Calculated properties

Task: estimate the r²SCAN+rVV10 result for Ba2HCl3 (space group Ibam).
Answer: electron mass (along a) 0.60 m_e, electron mass (along c) 1.0 m_e and electron mass (along b) 5.8 m_e